Simulation summary

Compound & Symmetry & Functional & Result \\
\hline
Nb2AuN & Cmcm & GGA-PBEsol & net spin moment 0.00 μ_B/atom \\
SnAlNaP₂ & R3m & r2SCAN+rVV10 & elastic shear modulus 26 GPa; elastic modulus 66 GPa \\